Calculated properties

- uncovered W(110) vs. NH2/NH-terminated amorphous Si3N4 (4.3 and 4.3 per nm² respectively), initial uptake of MoCl5 after the inhibitor 1,2,4-triazole (100 Pa; a full layer wherever it stays), precursor at 10 Pa: transition-state theory on r²SCAN+rVV10 (no better than guessing on published processes) (remark: this method missed its lab check on sticking probabilities; first steps on ideal surfaces, not a film's selectivity; one patch of a glass that a learned potential made; the slab has a lower form; this approach missed its lab check on selectivity; uptake on Si3N4 may be too high; uptake on W(110) may be too high) log10 of the relative uptake rate on W(110) versus Si3N4 at 250 °C 0.0, log10 of the relative uptake rate on W(110) versus Si3N4 at 400 °C 0.1, log10 of the relative uptake rate on W(110) versus Si3N4 at 550 °C 0.5